DFT results

Nb5Pd [Cmmm], +2% biaxial strain in the (010) plane; hybrid DFT (HSE06); calculated E$_g$ 0.00 eV
Cs6AgAuO2 [P-6m2]; AM05; calculated E$_g$ 1.54 eV
AuCdCuGeS$_3$Te [P1]; RS-DDH; calculated E$_g$ 0.91 eV
N$_3$NbSiZr [P3m1]; hybrid DFT (HSE06); calculated E$_g$ 0.00 eV
cubic K₂CsP [Fm3̄m, cubic], lattice parameters set to RbK₂P values; HSEsol; calculated E$_g$ 2.08 eV
Au$_2$MgTi [P6$_3$/mmc], fixed MgScAu$_2$ cell; hybrid DFT (HSE06); calculated E$_g$ 0.00 eV
Br$_4$CrRb$_2$ [I4/mmm], fixed Rb$_2$CrCl$_4$ cell; PBEsol+DMFT; calculated E$_g$ 0.00 eV
CdS$_4$Se$_2$Zn$_5$ [P3m1], 1 GPa; hybrid DFT (HSE06); calculated E$_g$ 2.55 eV
rhombohedral KNbO3 [R3m]; hybrid DFT (HSE06); calculated E$_g$ 3.90 eV
Ga$_2$O$_3$ [R3m], -0.5% (0001) biaxial strain; DFT (PBEsol); calculated E$_g$ 2.07 eV; vs expt.: unstrained Ga2O3 (C2/m): band gap = 4.87 eV (single crystal)
F$_4$V [P2$_1$/c]; hybrid DFT (HSE06); calculated E$_g$ 3.59 eV
AuSbSe$_2$ [R$\bar{3}$m], fixed AuIrSe$_2$ cell; DFT (PBEsol); calculated E$_g$ 0.00 eV
C$_4$Ge$_2$HfSi$_5$ [P3m1]; LAK; calculated E$_g$ 0.00 eV
Al$_7$Pt [C2/m]; HISS+SOC; calculated E$_g$ 0.00 eV
ordered Mg$_{0.25}$Cd$_{0.25}$Zn$_{0.5}$S [Cm], +0.8% (001) biaxial strain; TM; calculated E$_g$ 2.06 eV
InPSnS [R3m]; OFR2; calculated E$_g$ 0.00 eV